Computed values

When Cu_Si in Si (charge +1, spin 1, about C3v symmetry, nucleus: Si with 4 Si at 2.35 to 2.39 Å, 3.87 Å from the atom with the most spin, mean of 3 alike) is calculated with DFT-HSE06 (remark: the ground state is unsure), the net spin on the atom (in its Voronoi cell) is 0.016 electrons, the net s spin on the atom (in its PAW sphere) is 0.001 electrons and the net p spin on the atom (in its PAW sphere) is 0.007 electrons. When the v_C-v_C complex in 4H-SiC (4H polytype, charge +1, spin 1/2, on the hexagonal site of C and the quasi-cubic site of C, about Cs symmetry, nucleus: Si with 4 C at 1.88 to 1.92 Å, 3.09 Å from the atom with the most spin, mean of 2 alike) is calculated with DFT-HSE06, the net spin on the atom (in its Voronoi cell) is 0.006 electrons, the net p spin on the atom (in its PAW sphere) is 0.002 electrons and the net d spin on the atom (in its PAW sphere) is 0.001 electrons. When Ta_Hf in monoclinic HfO₂ (space group P2₁/c) (charge 0, spin 1/2, about C1 symmetry, nucleus: Ta with 7 O at 2.01 to 2.22 Å, part of the defect and with the most spin) is calculated with DD-PBE0 on HSE06 geometries, the net spin on the atom (in its Voronoi cell) is 0.681 electrons. When B on Si's site next to C on Si's site in beta-Si3N4 (space group P63/m) (charge 0, spin 1/2, about C1 symmetry, nucleus: Si with 4 N at 1.72 to 1.73 Å, 1.72 Å from the atom with the most spin, the higher in isotropic coupling's size of 2 such) is calculated with DD-PBE0 on HSE06 geometries, the net spin on the atom (in its Voronoi cell) is 0.008 electrons. When the P_Si-v_Si complex in zinc blende SiGe (an ordered alloy, charge 0, spin 1/2, about C1 symmetry, nucleus: Si with 4 Ge at 2.40 to 2.49 Å, 5.81 Å from the atom with the most spin) is calculated with DD-PBE0 on HSE06 geometries (remark: the ground state is unsure), the net spin on the atom (in its Voronoi cell) is 0.038 electrons. When the v_La-v_O complex in hexagonal La₂O₃ (charge -2, spin 1/2, on the O site with 4 La at a mean 2.39 Å, about Cs symmetry, nucleus: La with 6 O at 2.35 to 2.66 Å, 4.02 Å from the atom with the most spin, mean of 2 alike) is calculated with r²SCAN on HSE06 geometries, the net spin on the atom (in its Voronoi cell) is 0.215 electrons. When F on O's site next to Li on Zn's site in InGaZnO4 (space group P2/m) (Ga and Zn ordered in rows, charge +1, spin 1/2, on the O site with 3 In and 1 Zn at a mean 2.12 Å, about Cs symmetry, nucleus: In with 6 O at 2.14 to 2.24 Å, 4.58 Å from the atom with the most spin, mean of 2 alike) is calculated with DFT-HSE06, the net spin on the atom (in its Voronoi cell) is 0.000 electrons and the net s spin on the atom (in its PAW sphere) is -0.001 electrons. We ran DFT-HSE06 on the Mg_Si-v_O complex in quartz (SiO₂) (space group P3₂21) (charge +1, spin 1/2, about C1 symmetry, nucleus: Si with 4 O at 1.59 to 1.67 Å, 1.67 Å from the atom with the most spin) (remark: HSE06, which gave the structure, may spread the hole too far) and found that its net spin on the atom (in its Voronoi cell) is -0.010 electrons, its net s spin on the atom (in its PAW sphere) is -0.004 electrons, its net p spin on the atom (in its PAW sphere) is -0.010 electrons and its net d spin on the atom (in its PAW sphere) is -0.001 electrons. We ran r²SCAN on HSE06 geometries on the Al_Si-v_N complex in sinoite (Si₂N₂O) (charge -1, spin 1/2, about C1 symmetry, nucleus: Si with 1 O at 1.65 Å and 2 N at 1.74 to 1.76 Å, with the most spin) and found that its net spin on the atom (in its Voronoi cell) is 0.317 electrons. We ran r²SCAN on HSE06 geometries on Hᵢ in GaP (charge 0, spin 1/2, about C3v symmetry, nucleus: P with 4 Ga at 2.35 to 2.36 Å, 4.52 Å from the atom with the most spin, mean of 6 alike) (remark: this charge is never the stable one) and found that its net spin on the atom (in its Voronoi cell) is 0.007 electrons. When As_Ga in GaAs (charge +1, spin 1/2, about Td symmetry, nucleus: Ga with 4 As at 2.45 to 2.46 Å, 6.18 Å from the atom with the most spin, mean of 12 alike) is calculated with PBEsol on HSE06 geometries, the net spin on the atom (in its Voronoi cell) is 0.000 electrons. We ran DFT-HSE06 on the v_O-v_Sn complex in cassiterite (SnO₂) (charge -1, spin 1/2, about C1 symmetry, nucleus: Sn with 6 O at 1.97 to 2.10 Å, 5.04 Å from the atom with the most spin) and found that its net spin on the atom (in its Voronoi cell) is 0.000 electrons. We ran PBEsol on HSE06 geometries on the Fe_Ga-v_N complex in GaN (charge +2, spin 2, about Cs symmetry, nucleus: Ga with 4 N at 1.94 to 1.96 Å, 3.2 Å from the atom with the most spin, mean of 2 alike) and found that its net spin on the atom (in its Voronoi cell) is 0.014 electrons. We ran PBEsol on HSE06 geometries on Co_In in bixbyite In₂O₃ (charge 0, spin 2, on the In site with 6 O at a mean 2.18 Å, about S6 symmetry, nucleus: In with 6 O at 2.13 to 2.24 Å, 3.81 Å from the atom with the most spin, mean of 6 alike) and found that its net spin on the atom (in its Voronoi cell) is 0.004 electrons. When v_P in InP (charge +2, spin 1/2, about C3v symmetry, nucleus: P with 4 In at 2.51 to 2.59 Å, 5.05 Å from the atom with the most spin, mean of 3 alike) is calculated with r²SCAN on HSE06 geometries (remark: this charge is never the stable one), the net spin on the atom (in its Voronoi cell) is 0.017 electrons. We ran DFT-HSE06 on Zrᵢ in monoclinic ZrO₂ (charge +3, spin 1/2, about C1 symmetry, nucleus: Zr with 7 O at 2.03 to 2.38 Å and 1 Zr at 2.57 Å, part of the defect and with the most spin) and found that its net spin on the atom (in its Voronoi cell) is 0.371 electrons, its net s spin on the atom (in its PAW sphere) is 0.030 electrons, its net p spin on the atom (in its PAW sphere) is 0.004 electrons, its net d spin on the atom (in its PAW sphere) is 0.282 electrons and its net f spin on the atom (in its PAW sphere) is 0.002 electrons. We ran DFT-HSE06 on the v_Ge-Fᵢ complex in Ge (at the measured lattice, charge -2, spin 1/2, about C1 symmetry, nucleus: F with 1 Ge at 1.80 Å, part of the defect, 2.6 Å from the atom with the most spin) (remark: probably depends on the cell's size; sensitive to the k-mesh) and found that its net spin on the atom (in its Voronoi cell) is 0.024 electrons and its net p spin on the atom (in its PAW sphere) is 0.010 electrons.